Computed values

Crystal, Space group, System, Theory, Remark, Result
intermetallic RhPd3, "I4/mmm, No. 139", using the RhCu3 cell parameters, r2SCAN, doubtful, directionally averaged bare plasma frequency 7.059 eV; Drude plasma frequency for light polarized in the basal plane 7.502 eV; c-axis Drude plasma frequency 6.076 eV
intermetallic YZr2Au, "P4mm, No. 99", -, HSE06, -, volume 23.8 Å3/atom
sodium gallium oxide (NaGaO2), "R-3m, No. 166", -, WC, -, onset energy of strong light absorption (abs. coeff. 10/μm) 2.597 eV; 589 nm reflectivity 15.01 %; real part of the complex refractive index at 589 nm 2.227; extinction coefficient κ (λ = 589 nm) 0.261; real part of the complex refractive index at 193 nm 1.922; extinction coefficient κ (λ = 193 nm) 0.525
tantalum vanadium nitride (TaV3N4), "Cmm2, No. 35", -, PBEsol, -, mean density of states in a window of roughly ±0.2 eV centred on E_F 0.127 states/eV per atom; arithmetic mean of the Voigt and Reuss shear moduli 260.2 GPa; Hill-averaged Young's modulus 627.3 GPa; Poisson's ratio (Voigt–Reuss–Hill average) 0.205; longitudinal sound speed in the polycrystalline material 8.824 km/s; v_t (polycrystal) 5.374 km/s